With DFT-r2SCAN, we obtain for In replacing Hf (In_Hf) in o-hafnium(IV) oxide (Pca21) (total spin moment of 1 μB in the 0 charge state and 0 μB in the -1 charge state) (remark: the same atoms are lower as another defect; from an extrapolated curve; such barriers missed their lab check, and real ones can be far lower) a ΔE_b for hole capture, q = -1 (classical, from potential energy curves along the configuration coordinate) of 0.17 eV and an activation barrier for capture of a hole at charge -1, Marcus model of 0.19 eV.

Calculations on Zn replacing In (Zn_In) in cubic diindium trioxide (In site in a shell of 6 O, mean radius 2.19 Å, charge states +1 and 0 with net moments of 2 μB and 1 μB respectively) with DFT-HSE06 (remark: the same atoms are lower as another defect; the host also self-traps holes; such barriers missed their lab check, and real ones can be far lower) yield a ΔE_b for hole capture, q = 0 (classical, from potential energy curves along the configuration coordinate) of 0.01 eV and an activation barrier for capture of a hole at charge 0, Marcus model of 0.04 eV.

With DFT-r2SCAN, we obtain for Cr replacing Sn (Cr_Sn) in rutile tin(IV) oxide (total spin moment of 2 μB in the 0 charge state and 3 μB in the -1 charge state) (remark: such barriers missed their lab check, and real ones can be far lower) a classical activation energy for electron capture at charge 0, from the CC diagram of 0.02 eV, a Marcus electron-capture barrier, q = 0 of 0.02 eV, a ΔE_b for hole capture, q = -1 (classical, from potential energy curves along the configuration coordinate) of 0.12 eV and an activation barrier for capture of a hole at charge -1, Marcus model of 0.10 eV.

Calculations on the H-vacancy pair (H_i–V_N) in beta-trisilicon tetranitride (P63/m) (3-fold Si-coordinated N site, mean distance 1.73 Å, total magnetic moment 1 μB for q = +1 and 0 μB for q = 0, metastable configuration for q = 0) with DD-r²SCAN (remark: one charge is never the lowest (negative U); a lower electronic state was found; from an extrapolated curve; such barriers missed their lab check, and real ones can be far lower) yield a classical activation energy for electron capture at charge +1, from the CC diagram of 1.84 eV.

With DFT-r2SCAN, we obtain for Mg replacing Si (Mg_Si) in 3C-carborundum (total spin moment of 1 μB in the -1 charge state and 0 μB in the -2 charge state) (remark: such barriers missed their lab check, and real ones can be far lower) a classical activation energy for electron capture at charge -1, from the CC diagram of 0.09 eV.

With DFT-r2SCAN, we obtain for Co replacing Ti (Co_Ti) in rutile titanium(IV) oxide (P42/mnm) (total spin moment of 2 μB in the +1 charge state and 1 μB in the 0 charge state) (remark: one charge is never the lowest (negative U); the same atoms are lower as another defect; one charge would lose its carrier to a band; depends on the cell's size; such barriers missed their lab check, and real ones can be far lower) a classical activation energy for electron capture at charge +1, from the CC diagram of 1.20 eV.

With DFT-HSE06, we obtain for Hg on Mg's site in MgO (Fm-3m) (net spin 1 μB at charge -1 and 0 μB at charge -2) (remark: such barriers missed their lab check, and real ones can be far lower) a classical activation energy for electron capture at charge -1, from the CC diagram of 0.04 eV and a Marcus electron-capture barrier, q = -1 of 0.04 eV.

With DFT-HSE06, we obtain for Os on Ga's site in beta-Ga2O3 (C2/m) (on the Ga site with 6 O neighbours at a mean 2.00 Å, net spin 3 μB at charge +2 and 2 μB at charge +1) (remark: such barriers missed their lab check, and real ones can be far lower) a classical activation energy for electron capture at charge +2, from the CC diagram of 0.59 eV and a Marcus electron-capture barrier, q = +2 of 0.61 eV.

Calculations on Nb replacing In (Nb_In) in zinc-blende indium monophosphide (total spin moment of 1 μB in the +1 charge state and 2 μB in the 0 charge state) with HISS (remark: from an extrapolated curve; such barriers missed their lab check, and real ones can be far lower) yield a ΔE_b for hole capture, q = 0 (classical, from potential energy curves along the configuration coordinate) of 0.30 eV.

Calculations on Te replacing O (Te_O) in α-aluminum(III) oxide (R-3c) (spin state with total moment 1 μB for defect charge +3 and 0 μB for defect charge +2, metastable form of the defect at charge +2) with DD-r²SCAN (remark: one charge is never the lowest (negative U); from an extrapolated curve; such barriers missed their lab check, and real ones can be far lower) yield a ΔE_b for hole capture, q = +2 (classical, from potential energy curves along the configuration coordinate) of 1.73 eV.

With DFT-r2SCAN, we obtain for C on O's site next to interstitial Cu in alpha-quartz SiO2 (P3221) (net spin 1 μB at charge 0 and 0 μB at charge -1, in a metastable form at charge 0) (remark: one vibration describes it poorly; such barriers missed their lab check, and real ones can be far lower) a classical activation energy for electron capture at charge 0, from the CC diagram of 1.99 eV, a Marcus electron-capture barrier, q = 0 of 0.76 eV and an activation barrier for capture of a hole at charge -1, Marcus model of 1.27 eV.

Calculations on the F-Be pair (F_N–Be_Ga) in wurtzite gallium mononitride (total spin moment of 1 μB in the 0 charge state and 0 μB in the -1 charge state) with HISS (remark: one charge is never the lowest (negative U); from an extrapolated curve; such barriers missed their lab check, and real ones can be far lower) yield a ΔE_b for hole capture, q = -1 (classical, from potential energy curves along the configuration coordinate) of 1.03 eV.

Calculations on Os replacing Cd (Os_Cd) in zinc-blende cadmium(II) telluride (F-43m) (total spin moment of 1 μB in the +1 charge state and 2 μB in the 0 charge state) with DD-r²SCAN (remark: the spin is unsure; from an extrapolated curve; such barriers missed their lab check, and real ones can be far lower) yield a classical activation energy for electron capture at charge +1, from the CC diagram of 0.52 eV and a ΔE_b for hole capture, q = 0 (classical, from potential energy curves along the configuration coordinate) of 0.91 eV.

Calculations on S on O's site in HfZrO4 (Pc) (on the O site with 2 Hf + 1 Zr neighbours at a mean 2.11 Å, net spin 0 μB at charge +4 and 1 μB at charge +3, in a metastable form at charge +4) with DFT-HSE06 (remark: it has rearranged away from the named sites; one charge is never the lowest (negative U); the host also self-traps holes; such barriers missed their lab check, and real ones can be far lower) yield a ΔE_b for hole capture, q = +3 (classical, from potential energy curves along the configuration coordinate) of 0.01 eV and an activation barrier for capture of a hole at charge +3, Marcus model of 0.00 eV.

With DD-r²SCAN, we obtain for N replacing O (N_O) in m-zirconium(IV) oxide (3-fold Zr-coordinated O site, mean distance 2.09 Å, total magnetic moment 1 μB for q = +2 and 0 μB for q = +1, metastable configuration for q = +2) (remark: one charge is never the lowest (negative U); such barriers missed their lab check, and real ones can be far lower) a classical activation energy for electron capture at charge +2, from the CC diagram of 1.52 eV and a Marcus electron-capture barrier, q = +2 of 1.22 eV.

With DD-r²SCAN, we obtain for the P self-interstitial (P_i) in cubic gallium monophosphide (spin state with total moment 0 μB for defect charge +1 and 1 μB for defect charge 0, metastable form of the defect at charge 0) (remark: the carrier changes its orbital on the way; from an extrapolated curve; such barriers missed their lab check, and real ones can be far lower) a ΔE_b for hole capture, q = 0 (classical, from potential energy curves along the configuration coordinate) of 1.29 eV.

Calculations on N on C's site next to a vacancy of C in C (Fd-3m) (net spin 2 μB at charge -1 and 1 μB at charge -2) with DFT-r2SCAN (remark: such barriers missed their lab check, and real ones can be far lower) yield a classical activation energy for electron capture at charge -1, from the CC diagram of 0.01 eV.

Calculations on Sb replacing Y (Sb_Y) in cubic yttrium sesquioxide (Ia-3) (Y site in a shell of 6 O, mean radius 2.28 Å, charge states +1 and 0 with net moments of 1 μB and 0 μB respectively) with HISS (remark: one charge is never the lowest (negative U); such barriers missed their lab check, and real ones can be far lower) yield a classical activation energy for electron capture at charge +1, from the CC diagram of 0.57 eV and a Marcus electron-capture barrier, q = +1 of 0.45 eV.

Calculations on a vacancy on the Zn sublattice (V_Zn) in sphalerite zinc monoselenide (total spin moment of 1 μB in the +1 charge state and 0 μB in the 0 charge state) with DD-r²SCAN (remark: the same atoms are lower as another defect; from an extrapolated curve; such barriers missed their lab check, and real ones can be far lower) yield a ΔE_b for hole capture, q = 0 (classical, from potential energy curves along the configuration coordinate) of 0.00 eV and an activation barrier for capture of a hole at charge 0, Marcus model of 0.01 eV.

With DFT-r2SCAN, we obtain for Mg replacing Ge (Mg_Ge) in hexagonal germanium(IV) oxide (magnetic moment 4 μB in charge state +2 and 3 μB in charge state +1, metastable configuration in charge states +2 and +1) (remark: the same atoms are lower as another defect; one charge would lose its carrier to a band; such barriers missed their lab check, and real ones can be far lower) a ΔE_b for hole capture, q = +1 (classical, from potential energy curves along the configuration coordinate) of 0.43 eV.

With HISS, we obtain for W replacing Ti (W_Ti) in tetragonal strontium titanium trioxide (I4/mcm) (total spin moment of 0 μB in the +2 charge state and 1 μB in the +1 charge state) (remark: depends on the cell's size; may include a distortion of the host itself; such barriers missed their lab check, and real ones can be far lower) a classical activation energy for electron capture at charge +2, from the CC diagram of 0.09 eV and a ΔE_b for hole capture, q = +1 (classical, from potential energy curves along the configuration coordinate) of 1.70 eV.

Calculations on the H-F pair (H_i–F_O) in wurtzite zinc monoxide (P63mc) (total spin moment of 1 μB in the +1 charge state and 0 μB in the 0 charge state) with DD-r²SCAN (remark: one charge is never the lowest (negative U); the pair isn't bound at some charges; one vibration describes it poorly; such barriers missed their lab check, and real ones can be far lower) yield a classical activation energy for electron capture at charge +1, from the CC diagram of 0.05 eV, a Marcus electron-capture barrier, q = +1 of 0.03 eV and an activation barrier for capture of a hole at charge 0, Marcus model of 0.01 eV.

With DFT-r2SCAN, we obtain for Na on Ga's site in zinc-blende GaAs (F-43m) (net spin 1 μB at charge -1 and 0 μB at charge -2) (remark: from an extrapolated curve; such barriers missed their lab check, and real ones can be far lower) a ΔE_b for hole capture, q = -2 (classical, from potential energy curves along the configuration coordinate) of 0.14 eV and an activation barrier for capture of a hole at charge -2, Marcus model of 0.07 eV.

With DFT-r2SCAN, we obtain for Sb on Al's site in rhombohedral LaAlO3 (R-3c) (net spin 0 μB at charge +2 and 1 μB at charge +1) (remark: one charge is never the lowest (negative U); from an extrapolated curve; such barriers missed their lab check, and real ones can be far lower) a classical activation energy for electron capture at charge +2, from the CC diagram of 0.28 eV, a Marcus electron-capture barrier, q = +2 of 0.28 eV and an activation barrier for capture of a hole at charge +1, Marcus model of 1.11 eV.

Calculations on the C-Al pair (C_i–Al_Si) in elemental silicon-I (spin state with total moment 1 μB for defect charge 0 and 0 μB for defect charge -1, metastable form of the defect at charge -1) with HISS (remark: such barriers missed their lab check, and real ones can be far lower) yield a classical activation energy for electron capture at charge 0, from the CC diagram of 0.02 eV, a Marcus electron-capture barrier, q = 0 of 0.02 eV and an activation barrier for capture of a hole at charge -1, Marcus model of 2.23 eV.

Calculations on the H-vacancy pair (H_i–V_Si) in zinc-blende SiGe (F-43m) (alloy with ordered site occupancy, spin-only moment 0 μ_B at charge state +1, 1 μ_B at charge state 0) with HISS (remark: the carrier changes its orbital on the way; such barriers missed their lab check, and real ones can be far lower) yield a ΔE_b for hole capture, q = 0 (classical, from potential energy curves along the configuration coordinate) of 0.01 eV.

Calculations on P replacing N (P_N) in 2H-aluminium nitride (total spin moment of 1 μB in the +1 charge state and 0 μB in the 0 charge state) with DFT-r2SCAN (remark: from an extrapolated curve; such barriers missed their lab check, and real ones can be far lower) yield a ΔE_b for hole capture, q = 0 (classical, from potential energy curves along the configuration coordinate) of 0.01 eV and an activation barrier for capture of a hole at charge 0, Marcus model of 0.01 eV.

Calculations on Al on Ge's site next to In on Ge's site in diamond-cubic Ge (Fd-3m) (net spin 0 μB at charge 0 and 1 μB at charge -1) with DD-r²SCAN (remark: the pair isn't bound at some charges; from an extrapolated curve; such barriers missed their lab check, and real ones can be far lower) yield a classical activation energy for electron capture at charge 0, from the CC diagram of 0.42 eV.